First-principles data

Calculations on an m-HfO2 (111) slab in vacuum (P21/c, 5 cation layers) (surface oxygen replaced by chlorine (2 Cl per O), 1 O exchanged per side per 49 Å²) with r2SCAN+rVV10 (remark: not checked against measurements) yield a surface stress f along the 7.26 Å cell axis (f > 0 for tension) of 3.75 N/m, a τ⊥ (surface stress normal to the 7.26 Å cell edge, tension positive) of 1.76 N/m and an absolute shear surface stress along the 7.26 Å lattice vector of 1.01 N/m.